Crystal & Symmetry & Functional & Remark & ΔH$_{mix}$ relative to FeAl$_2$ (Fddd) and FeGa$_2$ (Fddd) [meV atom⁻¹] \\
\hline
ordered FeAl$_{0.5}$Ga$_{1.5}$ & C2 & r²SCAN & doubtful: the cell and its end members may not have kept one structure & -20.69 \\